We ran transition-state theory on r2SCAN+rVV10 on a single Cu adatom on Cu(100) with Ta in a quarter of its top layer (remark: not checked against measurements; a lower route may have been missed; the adatom is partly embedded, or the surface buckles under it; the added element's arrangement is assumed) and found that its rate constant k$_{hop}$(25 °C) per path, easiest direction is 110 s⁻¹, its rate constant k$_{hop}$(100 °C) per path, easiest direction is 14000 s⁻¹, its rate constant k$_{hop}$(250 °C) per path, easiest direction is 3.9e+06 s⁻¹ and its rate constant k$_{hop}$(400 °C) per path, easiest direction is 8.6e+07 s⁻¹.

When the reaction Hf(NMe2)4 → C8H23HfN4* + H* (by C-H scission; Hf(NMe2)4 = tetrakis(dimethylamido)hafnium) at a full inhibitor layer of butanethiol (bound by BuSH → C4H9S* + ½ H2; 6.1 per nm²) on clean Co(0001) surface (1.47 nm² cell) is calculated with optB88-vdW//r2SCAN+rVV10 (remark: not checked against measurements; a surface atom is drawn up, over an unknown barrier; from a constrained structure, not a true saddle), the transition-state energy relative to the separated reactants is 4.44 eV and the energy barrier with respect to the adsorbed state is 5.13 eV.

We ran RPBE ΔSCF on r2SCAN+rVV10 geometries on a C atom (in C8H10O2Ru; bonded to 3 H and C; one of 2 alike) of the adsorbed product of the step Ru(dmbd)(CO)3 → Ru(dmbd)(CO)2* + CO* (dmbd = 2,3-dimethylbutadiene) on clean Ru(0001) surface (coverage 0.99 per nm²) (remark: not checked against measurements; the product may have lower forms; a charge-transfer final state, so the main line may lie higher) and found that its core-level C 1s binding-energy shift (relative to C bonded to 3 H and C in gaseous Ru(dmbd)(CO)3, after adding the adsorbate-free surface's work function) is -1.38 eV.

We ran PBEsol ΔSCF on r2SCAN+rVV10 geometries on a C atom (bonded to 2 H, C and S) of intact adsorbed EtSH on dried amorphous SiO2, with strained, exposed Si and 1.4 free OH per nm² (coverage 0.69 per nm²) (remark: not checked against measurements; one small patch, and a learned potential made the glass; the surface is metastable, as it has a lower form; at best metastable, as a reacted form is lower) and found that its core-level C 1s binding-energy shift (relative to C bonded to 2 H, C and S in gaseous EtSH) is 0.70 eV.

When cubic LaPt$_4$In (F$\bar{4}$3m, #216) (r2SCAN structure) is calculated with HSE06 + Boltzmann transport with a constant mean free path (remark: not checked against measurements), the relative resistivity change in a transverse magnetic field (orbital effect, averaged over three axes, B times mean free path of 100 T nm) is 1.2 %, the relative resistivity change in a transverse magnetic field (orbital effect, averaged over three axes, B times mean free path of 1000 T nm) is 50 %, the orbital contribution to the longitudinal magnetoresistance at Bλ = 100 T nm, averaged over x, y and z is 0.69 % and the orbital contribution to the longitudinal magnetoresistance at Bλ = 1000 T nm, averaged over x, y and z is 28 %.

We ran ωB97M-V//ωB97X-D3(BJ) on gaseous IrF3(NH2) (name: amidotrifluoroiridium) and found that its iridium 5d content of the orbital containing the added electron in the relaxed negative ion is 73 %, its fluorine 2p content of the orbital containing the added electron in the relaxed negative ion is 23 % and its root-mean-square radius of the excess electron's orbital at the optimized anion geometry is 1.4 Å.

When a free-standing (010) slab of monoclinic (P21/c) HfO$_2$ with 6 cation layers (at +3% biaxial strain, bare) is calculated with r2SCAN+rVV10 (remark: not checked against measurements), the E$_{surf}$ (mean of both faces, relative to the equally strained crystal) is 1.97 J/m^2, the energy difference ΔE relative to the undeformed monoclinic (P21/c) bulk crystal is 624.2 meV per cation, the ΔE$_{bulk}$ of the parent crystal at the same strain vs. the strain-free m-phase (P21/c) is 50.8 meV per cation and the vacuum-level difference ΔE$_{vac}$ between the two sides (absolute value) is 0.00 eV.

When the coherent interface of Cu(111) with Ru(0001) (matched at 1:1 surface cells, rotated by 0°, Ru strained by -6.5% and -6.5%) is calculated with PBEsol (remark: the same calculation in r2SCAN missed its lab check; an idealized interface; the partner is strained, as a thick film wouldn't be; a lower structure may exist; the partner has distorted; its electronic or magnetic state is unsure), the interfacial adhesion energy is 3.89 J/m^2.